{"formula": "HfO2", "sg": "Pca21", "case": "F on O's site next to La on Hf's site, charge -1, spin 1/2, on the O site with 3 Hf at a mean 2.10 Å, about C1 symmetry, nucleus: Hf with 7 O at 2.06 to 2.22 Å, 3.36 Å from the atom with the most spin", "xc": "PBEsol on HSE06 geometries", "remark": "hardly checked against measurements for such a metal; this charge is never the stable one; the electron may be partly the host's own; the orbital term is left out, and may be large; the isotropic part lacks core polarization", "isotropic ¹⁷⁷Hf hyperfine coupling a [MHz]": 27.8, "axial ¹⁷⁷Hf hyperfine coupling b (A∥ = a + 2b) [MHz]": -1.08}